optB88-vdW run on Al₆AsP₂Sb₃ [P3m1], -3% (11-20) biaxial strain finished: ΔE vs. the undeformed cell = 18.57 meV per atom, average in-plane stress (tensile positive) = -3.774 GPa
HSE06 hybrid DFT run on BaNi₂P₂ [I4/mmm], P = 4.5 GPa finished: min. optical phonon freq. at Γ (imag. as negative) = 69.93 cm-1
AM05 run on InNiY [P-62m] finished: average volume per atom = 19.5 Å3/atom
HSEsol run on L12 Al₃Ti, sheared by +4.5% between the [110] and [001] axes finished: calculated bandgap = 0.00 eV; vs expt.: unstrained Al3Ti (phase not stated): band gap 0 eV (metallic, no gap)